{"compound": "CdMnS2", "space_group": "Cm", "system": "-1% biaxial strain in the (100) plane", "method": "DFT (PBEsol)", "remark": "doubtful", "electron effective mass m* [m_e]": 0.27}
{"compound": "C16H30Si2", "space_group": "P-1", "system": "at 0.5 GPa", "method": "DFT (PBEsol)", "remark": "doubtful", "electron effective mass m* [m_e]": 6.16}
{"compound": "zircon-type LuVO4", "space_group": "I41/amd", "system": "-0.5% uniaxial strain along [110]", "method": "HLE16", "electron effective mass m* [m_e]": 1.62}
{"compound": "Mg2 S5 Zn3", "space_group": "I-4m2, tetragonal", "method": "PBEsol+D3(BJ)", "electron effective mass m* [m_e]": 0.20}
{"compound": "KAlSe2O8", "space_group": "P-3m1", "system": "at 8 GPa", "method": "DFT (PBEsol)", "electron effective mass m* [m_e]": 0.50}
{"compound": "Ba3 Hf1 O9 Ti2", "space_group": "Amm2, orthorhombic", "system": "-2.25% biaxial strain parallel to (010), zero out-of-plane strain", "method": "DFT (r2SCAN)", "electron effective mass m* [m_e]": 1.51}
{"compound": "C18H16N4O2", "space_group": "P-1, triclinic", "system": "under 2 GPa", "method": "r²SCAN+D3(BJ)", "remark": "doubtful", "electron effective mass m* [m_e]": 5.73}
{"compound": "alpha-UCdO4", "system": "ε_biax = +1.5% in the (0001) plane", "method": "DFT (PBEsol)", "electron effective mass m* [m_e]": 3.82}
{"compound": "C5H12Cl2N2Pd", "space_group": "P212121", "system": "at 1.5 GPa", "method": "r²SCAN+rVV10", "remark": "doubtful", "electron effective mass m* [m_e]": 4.59}
{"compound": "C5H6N2O4", "space_group": "P-1, triclinic", "system": "under 1.5 GPa", "method": "PBEsol+D3(BJ)", "remark": "doubtful", "electron effective mass m* [m_e]": 2.89}
{"compound": "InAl2AsSb2", "space_group": "Cm", "method": "OFR2", "electron effective mass m* [m_e]": 0.07}
{"compound": "rhombohedral sulphur", "system": "under 0.5 GPa", "method": "DFT (r2SCAN)", "electron effective mass m* [m_e]": 1.13}
{"compound": "Zr2N2O", "space_group": "I4/mmm", "method": "MS0", "remark": "doubtful", "electron effective mass m* [m_e]": 0.37}
{"compound": "Mg6GeO8", "space_group": "Fm-3m", "system": "+1.6% biaxial strain in the (001) plane, other dimensions held", "method": "BLYP", "electron effective mass m* [m_e]": 0.37}
{"compound": "AgHF2", "space_group": "P63/mmc", "method": "HISS", "electron effective mass m* [m_e]": 0.60}
{"compound": "hexagonal Al4SiC4", "method": "DFT (PBEsol)", "electron effective mass m* [m_e]": 0.32}
{"compound": "Ge6 N6 Ni1 Zn1", "space_group": "Fm-3m, cubic", "method": "DFT (r2SCAN)", "electron effective mass m* [m_e]": 0.42}
{"compound": "C9H3BCl4F2N2", "space_group": "P-1", "system": "at 3 GPa", "method": "r²SCAN+D4", "electron effective mass m* [m_e]": 2.22}
{"compound": "CTe2 (carbon ditelluride)", "space_group": "Pbcn, orthorhombic", "system": "ε_biax = +2.4% in the (001) plane", "method": "HSE06+D3", "remark": "doubtful", "electron effective mass m* [m_e]": 0.80}
{"compound": "S1 Se1 W1", "space_group": "P-6m2, hexagonal", "system": "ε_biax = -1% in the (0001) plane", "method": "GFN1-xTB (tight binding)", "remark": "doubtful: it relaxed to a cell whose proportions differ from the given one's by over 8%", "electron effective mass m* [m_e]": 0.63}
{"compound": "N4 Rb2 Ti1 W1", "space_group": "I-4, tetragonal", "method": "SCAN+rVV10", "electron effective mass m* [m_e]": 0.56}
{"compound": "Mg4 Rb1 Sb3", "space_group": "P4/mmm, tetragonal", "system": "+0.5% [001] uniaxial strain", "method": "mTASK", "electron effective mass m* [m_e]": 0.41}
{"compound": "Al1 In2 N3", "space_group": "P3m1, trigonal", "method": "DFT-LDA", "electron effective mass m* [m_e]": 0.08}
{"compound": "LiGeBiSe3", "space_group": "P3m1", "method": "rev-vdW-DF2", "electron effective mass m* [m_e]": 0.26}